formula; symmetry; system; theory; remark; result; experimental value
Ag; R-3m; (0001) surface, 7.0 Å film; revPBE; doubtful; near-Fermi-level density of states (DOS, window half-width ≈ 0.2 eV) 0.303 states/eV per atom; -
rutile-type ZrO2; P42/mnm; neutral O vacancy, 24-atom cell; PBEsol; -; "calculated largest energy gap near the Fermi level 2.568 eV; calculated gap between the highest occupied and lowest unoccupied levels 0.574 eV"; ZrO2 (phase not stated): band gap 5.8 eV (gate oxide)
Cs; Fm-3m; (110) surface, 8.1 Å film; PBE+D3(BJ); -; work function 2.04 eV; Cs (bcc, Im-3m): work function 2.18 eV (single crystal, (110) face)
rocksalt InSe; Fm-3m, no. 225; -; LDA; -; near-Fermi-level density of states (DOS, window half-width ≈ 0.4 eV) 0.409 states/eV per atom; -
rhombohedral intermetallic CoPd; R-3m, no. 166; -; PBEsol; -; mean atomic volume 12.7 A^3/atom; -
orthorhombic Al1 As3 Ga3 Sb1; Pmm2, no. 25; -; PBEsol; -; "modulus of rigidity (Hill average) 38.74 GPa; E_VRH 96.95 GPa"; -
alpha-Ga2O3; R-3c, no. 167; (0001) slab, 4.5 Å thick; rSCAN; -; valence band maximum below the vacuum level 6.56 eV; -
monoclinic Ge1 O4 Si1; P2_1/c, no. 14; (001) slab, 9.4 Å thick; r2SCAN; -; electron affinity 4.26 eV; -
monoclinic Ge3 N8 Sn3; C2, no. 5; -; WC; doubtful: it includes the strain energy of another functional's geometry; enthalpy of formation 0.09 eV atom⁻¹; -
Be2CdZnTe3Se; Cm; (010) surface, 8.2 Å film; LDA; -; valence band maximum below the vacuum level 5.73 eV; -
orthorhombic chromium tungsten boride (CrWB2); Amm2, no. 38; -; PBE; -; mean atomic volume 9.5 A^3/atom; -
wurtzite-derived MgGeN2; -; (100) slab, 11.0 Å thick; PBEsol; -; valence band maximum below the vacuum level 4.89 eV; -
tetragonal C1 Si1; I-4m2, no. 119; Ga substitutional on Si, -1.2% biaxial strain in the (001) plane, 1/16 doping; LDA; -; "calculated largest energy gap near the Fermi level 1.198 eV; calculated gap between the highest occupied and lowest unoccupied levels 0.000 eV"; undoped C1 Si1 (α, P63mc): band gap 2.9 eV (indirect, approximate)
portlandite (CaH2O2); -; sheet, 1-layer-thick film; PBE+D3(BJ); -; cleaving energy 0.50 J m⁻²; -
Hf2S2TeSe; -; sheet; r2SCAN; -; "avg. NN distance rNN 2.619 Å; vertical distance between the top and bottom atoms 3.785 Å; lattice parameter along the a axis 7.503 Å; b lattice parameter 12.97 Å; mean Se–neighbor distance (3 nearest neighbors) 2.669 Å; mean Te–neighbor distance (3 nearest neighbors) 2.875 Å"; -
BiSbS3; -; Pb substituting for Bi in a sheet, 1 in 4; vdW-DF-cx; doubtful: the moment doesn't fit the electron count, so bands are partly filled on this k-mesh; "calculated largest energy gap near the Fermi level 0.734 eV; calculated gap between the highest occupied and lowest unoccupied levels 0.000 eV"; -
hexagonal intermetallic AuCd; P-6m2, no. 187; (11-20) slab, 10.6 Å thick; PBEsol; -; near-Fermi-level density of states (DOS, window half-width ≈ 0.2 eV) 0.335 states/eV per atom; -
tetragonal strontium titanium ruthenium oxide (Sr2TiRuO6); I4/m, no. 87; -; PBEsol; -; "near-Fermi-level density of states (DOS, window half-width ≈ 0.4 eV) 0.303 states/eV per atom; DOS spin polarization near EF -42.87 %; maximum site-projected spin moment 1.288 Bohr magnetons"; -
InGaN2; P4/mmm; -; GFN1-xTB (tight binding); -; GaN–InN mixing energy (Fm-3m endmembers as reference) -58.05 meV/atom; -
monoclinic Al2 C1 Hf6 N1; C2/m, no. 12; (110) slab, 9.5 Å thick; revPBE; doubtful: it includes the strain energy of another functional's geometry; surface energy σ 2.30 J m⁻²; -
trigonal Te; P3121; (0001) surface, 6.0 Å film; PBEsol+D3; -; calculated smallest valence-to-conduction band gap at the same k-point 0.846 eV; bulk Te (hexagonal, P3121): band gap 0.33 eV
rhombohedral indium aluminum oxide (InAlO3); R3c, no. 161; -; PBE; doubtful; harmonic mean of the directional hole effective masses 2.641 m₀; -
monoclinic scandium gallium aluminum oxide (ScGa2AlO6); Cm, no. 8; neutral interstitial Li, supercell of 30 atoms; PBEsol; -; maximum change in position of a host atom 0.309 Å; -
zincblende SiGe; -; -; LDA; -; ΘD (elastic) 454.6 K; -
trigonal intermetallic AgCuAl3; P3m1, no. 156; (11-20) slab, 4.3 Å thick; PBE; -; work function 4.39 eV; -
monoclinic As3 Ga5 Sb2; Cm, no. 8; (010) slab, 4.2 Å thick; SCAN; doubtful: it includes the strain energy of another functional's geometry; surface energy σ 0.50 J m⁻²; -
CsKF2; P4/mmm; -; r2SCAN; -; calculated E_gap 5.72 eV; -
rhombohedral As1 Sb1; R3m, no. 160; (11-20) slab, 18.3 Å thick; LDA; doubtful: it includes the strain energy of another functional's geometry; surface energy σ 0.82 J m⁻²; -
cubic tin selenide (SnSe2); Fd-3m, no. 227; (001) slab, 5.5 Å thick; HSE06@PBE; -; electron affinity 4.73 eV; SnSe2 (P-3m1): electron affinity 5.18 eV (n-type)
orthorhombic cobalt palladium germanide (CoPdGe2); Pmn2_1, no. 31; -; PET-OMat-S (machine-learned potential); without LO-TO splitting; ω_max(Γ) 270 cm-1; -
hexagonal tantalum niobium vanadium nitride (Ta2NbV3N6); P-6, no. 174; -; WC; -; near-Fermi-level density of states (DOS, window half-width ≈ 0.4 eV) 0.238 states/eV per atom; -
Al2SeS; -; Bi substituting for S in a sheet, 1 in 8; LDA; doubtful; electron affinity 5.35 eV; -